{"formula": "α-cristobalite SiO2(101) with 4.9 single silanols per nm²", "case": "reaction Ga-O-H* + Zr(NMe2)4 → Ga-O-Zr(NMe2)3* + HNMe2 (next cycle's ligand exchange; following O-H* + GaMe3 → O-GaMe2* + CH4 and then O-GaMe2* + H2O → O-GaMe(OH)* + CH4 and then O-GaMe(OH)* + H2O → O-Ga(OH)2* + CH4; the grafted Ga is bonded to one O and one OH of the surface), 1.63 nm² cell", "xc": "transition-state theory on r²SCAN+rVV10", "remark": "this method missed its lab check on barriers; a lower path may exist; other bonds change too; the products lie above the transition state; the starting surface has a lower form", "log10 of the rate constant of crossing the barrier in s⁻¹ (from the adsorbed state, 100 °C)": 5.7, "log10 of the rate constant of crossing the barrier in s⁻¹ (from the adsorbed state, 200 °C)": 7.3, "log10 of the rate constant of crossing the barrier in s⁻¹ (from the adsorbed state, 300 °C)": 8.3, "log10 of the rate constant of crossing the barrier in s⁻¹ (from the adsorbed state, 400 °C)": 9.0}
{"formula": "hydroxylated monoclinic HfO2(-111), with 2.3 terminal OH, 2.3 bridging OH and 2.3 H2O per nm²", "case": "reaction O-H* + WF6 → O-WF5* + HF (first ligand exchange), simulation box cross-sectional area: 1.31 nm2", "xc": "transition-state theory on r²SCAN+rVV10", "remark": "this method missed its lab check on barriers; a higher saddle may lie on the way; the products lie above the transition state", "log10 of the rate constant of crossing the barrier in s⁻¹ (from the adsorbed state, 100 °C)": -1.7, "log10 of the rate constant of crossing the barrier in s⁻¹ (from the adsorbed state, 200 °C)": 1.5, "log10 of the rate constant of crossing the barrier in s⁻¹ (from the adsorbed state, 300 °C)": 3.5, "log10 of the rate constant of crossing the barrier in s⁻¹ (from the adsorbed state, 400 °C)": 5.0}